InSeO₃F (#11) by SevenNet-l3i5 (machine-learned potential) (remark: doubtful: the cell is unstable against strain in DFT) → incompressibility 70 GPa
Cs₂CuCl (#63), lattice fixed to that of Cs₂AgCl by PET-MAD-S 1.6 (machine-learned potential) → lowest Γ-point phonon frequency excluding acoustic modes (imaginary reported as negative) 15.82 cm-1
ordered CsBr₀.₇₅I₀.₂₅ (#65) by PET-OMAD-S (machine-learned potential) → average volume per atom 48.7 Å3/atom
Sc₂SbSe (#166) by r2SCAN → incompressibility 76 GPa
RuAl3 (Pmmn) by r2SCAN → mass per unit volume 5.040 g/cm^3, mean NN distance 2.588 Å, lattice parameter a 2.824 Å, b 3.868 Å, cell length c 10.98 Å, avg. NN distance at the Ru site (12 neighbors) 2.717 Å
ScSbS₂F₂ (#31) by r2SCAN+rVV10 → formation enthalpy -2.23 eV per atom
RbKAuAs (Amm2) by OFR2 → average volume per atom 30.2 Å3/atom
CsBrCl2 (R-3m) by PBEsol → average volume per atom 31.9 Å3/atom